{"formula": "Fm-3m KI(110) on Pnma ScAlO3(100)", "xc": "r2SCAN+rVV10", "ideal work of separation (W_sep) [J m⁻²]": 0.869, "minimum interfacial distance [Å]": 2.68, "dipole potential step across the interface [eV]": -0.879}
{"formula": "BaF2(110) (Fm-3m)/TbNiSb(110) (F-43m) stack", "xc": "r2SCAN+rVV10", "ideal work of separation (W_sep) [J m⁻²]": 1.07, "minimum interfacial distance [Å]": 2.19, "dipole potential step across the interface [eV]": -1.22}
{"formula": "GaP(110) (F-43m)/Y2O3(110) (Ia-3) stack", "xc": "r2SCAN+rVV10", "ideal work of separation (W_sep) [J m⁻²]": 1.54, "minimum interfacial distance [Å]": 1.91, "dipole potential step across the interface [eV]": 2.78}
{"formula": "PtIn2(111) (Fm-3m)/ZnSe(111)A (F-43m) stack, fit 2", "xc": "r2SCAN+rVV10", "remark": "this method failed a lab check: work of separation", "ideal work of separation (W_sep) [J m⁻²]": 0.811}
{"formula": "Fm-3m LiF(100) on P4/nmm SrTiN2(001)", "xc": "r2SCAN+rVV10", "ideal work of separation (W_sep) [J m⁻²]": 0.613, "minimum interfacial distance [Å]": 2.10, "dipole potential step across the interface [eV]": 0.390}
{"formula": "CdS(110) (F-43m)/Li2S(110) (Fm-3m) stack", "xc": "r2SCAN+rVV10", "ideal work of separation (W_sep) [J m⁻²]": 1.19, "minimum interfacial distance [Å]": 2.42, "dipole potential step across the interface [eV]": 0.958}
{"formula": "P63/mmc Cr2AlC(10-10) on F-43m AlSb(110)", "xc": "r2SCAN+rVV10", "remark": "this method failed a lab check: work of separation", "ideal work of separation (W_sep) [J m⁻²]": 1.25}
{"formula": "LiBr(110) (Fm-3m)/Cu2GeSe3(010) (Cc) stack", "xc": "r2SCAN+rVV10", "ideal work of separation (W_sep) [J m⁻²]": 0.552, "minimum interfacial distance [Å]": 2.62, "dipole potential step across the interface [eV]": -0.503}